First-principles data

formula; space group; theory; result
LaY(PO4)2; P-3m1; DFT-r2SCAN; "in-plane (ab) hole effective mass 1.9 m_e; hole effective mass along the c axis 22 m_e"
SrAgSb; P21/m, no. 11; r2SCAN+rVV10; "per-atom electron population of the occupied Ag(4d) states 9.9; silver 4d band centre (filled states only, valence band top at zero) -5.10 eV; per-atom electron population of the occupied Sb(5s) states 1.7; antimony 5s band centre (filled states only, valence band top at zero) -9.64 eV; per-atom electron population of the occupied Sb(5p) states 4.6; antimony 5p band centre (filled states only, valence band top at zero) -2.54 eV"
Zr3Co2Si7; P2/m; DFT-r2SCAN; "imaginary part of the interband dielectric function at 0.5 eV 75; imaginary part of the interband dielectric function at 0.75 eV 53; imaginary part of the interband dielectric function at 1 eV 45; imaginary part of the interband dielectric function at 1.25 eV 38; imaginary part of the interband dielectric function at 1.5 eV 31; imaginary part of the interband dielectric function at 2 eV 25"
Tl3Dy2AcTe6; C2/m; r2SCAN+rVV10; "shortest Dy–Te distance 3.09 angstrom; shortest Ac–Te distance 3.28 angstrom; shortest Tl–Te distance 3.36 angstrom"